KNaYCl₅ in C2/c, monoclinic
functional: r2SCAN+rVV10
number of electrons in occupied 3p states per K atom: 6.0
potassium 3p band centre (filled states only, valence band top at zero): -11.27 eV
number of electrons in occupied 4d states per Y atom: 1.6
number of electrons in occupied 3p states per Cl atom: 5.6
chlorine 3p band centre (filled states only, valence band top at zero): -1.08 eV

C₁₈H₁₆FN in P1̄, triclinic
functional: r2SCAN+rVV10
N-site V_zz: -10.0 ×10²¹ V/m²
asymmetry parameter η of the N EFG tensor: 0.11
magnitude of the N quadrupole coupling constant: 4.95 MHz
highest zero-field quadrupole resonance frequency of the N nuclei: 3.84 MHz
F-site V_zz: 27.3 ×10²¹ V/m²
asymmetry parameter η of the F EFG tensor: 0.17